Computed values

cubic Cu [No. 225], substitutional-interstitial Ru-B pair (Ru on the Cu site), periodic simulation cell of 108 sites
functional: RPBE on rescaled r2SCAN geometries
remark: not checked against measurements; the lone B has another site of nearly the same energy; only an order of magnitude, with no vibrational entropy
common logarithm of the equilibrium pair formation constant at 100 °C (pairs over the product of unbound solutes, each normalised per host atom, at infinite dilution): 13.0
common logarithm of the equilibrium pair formation constant at 400 °C (pairs over the product of unbound solutes, each normalised per host atom, at infinite dilution): 7.6